Simulation summary

When the band of the O-H stretch of weakly hydrogen-bonded OH bonded to Si (the higher in wavenumber of 2 such; 3 modes per cell) at the reacting site before the step O-H* + Hf(OiPr)4 → O-Hf(OiPr)3* + iPrOH on α-cristobalite SiO2(101) with a single-silanol density of 4.9 nm⁻² (in-plane cell area of 1.6 nm²) is calculated with rev-vdW-DF2, the bond length averaged over the stretching bonds is 0.976 Å.